Computed values

crystal & space group & system & method & remark & result \\
\hline
MnTiSr2O6 & #123 & - & DFT (PBEsol) & not the ground state & lattice constant a 3.847 Å; lattice constant c 7.632 Å \\
MgBeO2 & #156 & - & DFT (PBE) & - & lattice constant a 3.031 Å; lattice constant c 4.845 Å; density 2.813 g/cm³; mean distance to the nearest neighbour 1.728 Å; shortest distance between two atoms 1.593 Å \\
Heusler AlMn2V & #225 & zinc on the aluminum site (Zn_Al), on 1 of 8 sublattice sites & DFT (PBEsol) & doubtful & lattice constant a 5.743 Å; mean distance from the doped site to its 8 nearest neighbours 2.492 Å; change in volume per atom 0.054 % \\
YAl2N3 & Cmc21 & - & DFT (PBEsol) & - & lattice constant a 10.12 Å; lattice constant b 5.745 Å; lattice constant c 5.104 Å \\